DFT results

At the r2SCAN+rVV10 level, a neutral I vacancy in Ba3SiI2 [Fddd] (Wyckoff site 16g, x = 0.12, y = 0.12, z = 0.38, iodine-rich environment) shows a defect formation energy of 3.77 eV. According to DFT (r2SCAN), barium hexafluorogermanate(01-12) surface [R-3m] (F termination above 2 F) has an E_surf of 0.52 J m⁻². At the DD-RSH-CAM level, Sn incorporated on the In sublattice in strontium indium phosphide (Sr3In2P4) [Pnnm] (remark: further charges may be stable) shows a (+/0) CTL above the VBM of 1.42 eV and a (+/0) CTL below the CBM of 0.01 eV. According to hybrid DFT (HSE06), a S vacancy in silver copper aluminum sulfide (AgCuAl2S4) [I-42m] has a (2+/0) CTL above the VBM of 0.38 eV, a (2+/0) CTL below the CBM of 2.20 eV, a (0/−) CTL above the VBM of 1.73 eV, a (0/−) CTL below the CBM of 0.85 eV, a (−/2−) CTL above the VBM of 2.42 eV and a (−/2−) CTL below the CBM of 0.16 eV.